Simulation summary

Q: What does r2SCAN give for a (010)-oriented monoclinic MgTeO4 surface (space group P2/c)?
A: The surface energy is 0.95 J/m2.

Q: What does PBEsol give for orthorhombic PdSn4 (space group Ccce)?
A: The density is 8.20 g/cm³, the energy above competing phases is -11 meV/atom and the states at Fermi level is 0.33 per eV per atom.

Q: What does DD-r2SCANH with spin-orbit coupling give for cubic Cs2AgAlF6 (space group Fm-3m)?
A: The excess of the least direct gap over the band gap by DD-r2SCANH is 0.00 eV.

Q: What does r2SCAN+rVV10 give for monoclinic ZnTiNb2O8 (space group P2)?
A: The density is 5.41 g/cm³ and the energy above competing phases is 12 meV/atom.

Q: What does r2SCAN+D4 give for monoclinic C9H11O2N3S (space group Cc)?
A: The bulk modulus is 12 GPa.

Q: What does r2SCAN+U give for triclinic MnSnF4 (space group P-1)?
A: The shear modulus is 24 GPa and the Young's modulus is 55 GPa.

Task: estimate the HSE06 result for Zn3Al2Te6 (space group R3).
Answer: calculated band gap 2.53 eV

Q: What does HSE06 give for bronze-phase TiO2?
A: The Young's modulus in HSE06 is 188 GPa, the shear modulus in HSE06 is 70 GPa and the bulk modulus is 204.9 GPa.
In the lab, TiO2 (phase not stated) shows a bulk modulus of 208 GPa. In the lab, TiO2 (rutile, P42/mnm) shows a Young's modulus of 283 GPa (ceramic) and a shear modulus of 111 GPa.

Q: What does r2SCAN give for triclinic MgS2O7 (space group P-1)?
A: The magnetic moment is 0.00 μB/atom.

Q: What does HSE06 give for CsCl-type SrO?
A: The calculated band gap is 4.33 eV.
Measurements on SrO (phase not stated) find a band gap of 5.7 eV (indirect, approximate).

Task: estimate the r2SCAN result for a (001)-oriented orthorhombic Ti4BN2 surface (space group Cmcm).
Answer: surface energy 2.68 J/m2

Q: What does mBJ give for rhombohedral Zr2Ru5Si3 (space group R-3m)?
A: The calculated band gap in mBJ is 0.00 eV.